DFT results

## YCuSe2 (Pnma, no. 62)
r2SCAN results
ε_∞ (r2SCAN): 8.04

## CsHf12In3Bi3 (P-3m1, no. 164)
r2SCAN+rVV10 results
mean atomic volume: 24.8 A^3/atom

## Ca4Cd3ZnHf8O24 (Pm, no. 6)
r2SCAN results
mean atomic volume: 12.5 A^3/atom

## zircon (ZrSiO4), (110) face
r2SCAN results
surface energy σ: 1.41 J/m^2

## monoclinic Sr2CdWO6
HSE06 results
theoretical direct gap E_g^dir: 4.76 eV

## TiTa3O6 (R-3), (10-11) surface
r2SCAN results
surface energy σ: 0.98 J/m^2

## wolframite-type zinc tungstate
r2SCAN results
total magnetic moment per atom: 0.00 μ_B/atom

## Pt19Ag6Au5B4 (P1, no. 1)
r2SCAN results
D_calc: 17.36 g/cc
energy of cohesion: 5.03 eV per atom
D(E_F): 0.35 per eV per atom

## HfFe6Sn6 (P6/mmm, no. 191)
r2SCAN results
formation enthalpy: 0.00 eV per atom

## Ca2PbZrO6 (R3)
r2SCAN results
mean atomic volume: 14.1 A^3/atom

## Ta2Ru3Hg2 (I4/mmm, no. 139)
r2SCAN results
D_calc: 14.60 g/cc
signed distance to the hull of all other phases (positive above): 84 meV atom⁻¹
energy of cohesion: 5.29 eV per atom
D(E_F): 0.25 per eV per atom

## indium monoselenide (P3m1, no. 156)
r2SCAN+rVV10 results
mean atomic volume: 30.6 A^3/atom

## Sr5V3O13 (P-6, no. 174)
r2SCAN+rVV10 results
formation enthalpy: -3.09 eV per atom

## Ba2CO4 (Pnma)
HSE06 results
theoretical direct gap E_g^dir: 6.06 eV

## Bi7Ta3O18 (C2/m, no. 12)
r2SCAN results
modulus of rigidity: 53 GPa
Young's modulus (Y): 132 GPa

## Hf6Pt8C3 (P-3), (0001) surface
r2SCAN results
surface energy σ: 0.82 J/m^2

## Ca2YNbO6 (P21/c, no. 14)
G₀W₀@r2SCAN (with r2SCAN's spin-orbit coupling added) results
theoretical E_g^dir (G0W0+SOC): 5.65 eV
theoretical energy of the minimum direct gap above E_g in G₀W₀ with SO coupling: 0.07 eV

## LiMoN2 (R3m)
r2SCAN results
D_calc: 5.65 g/cc
energy of cohesion: 4.82 eV per atom
D(E_F): 0.59 per eV per atom

## NiInAlBr6 (P-1, no. 2)
r2SCAN+U results
formation enthalpy: -0.97 eV per atom

## NaLiGd2Mg2Si2O8F4 (I41/acd, no. 142)
r2SCAN+U ΔSCF, scaled to measurement results
estimated E_abs (Ce³⁺, lowest 4f→5d): 2.91 eV

## Hg2NiF6 (P-3, no. 147)
r2SCAN+U+rVV10 results
modulus of rigidity: 31 GPa
Young's modulus (Y): 83 GPa

## high-pressure orthorhombic tungsten dioxide, (001) face
r2SCAN results
surface energy σ: 1.74 J/m^2

## AlGeS3 (R-3)
r2SCAN+rVV10 results
bulk modulus B: 43 GPa

## NaAcS2 (R-3m, no. 166)
r2SCAN+rVV10, without spin-orbit coupling, averaged at 300 K, over all directions results
⟨m_h*⟩: 1.72 mₑ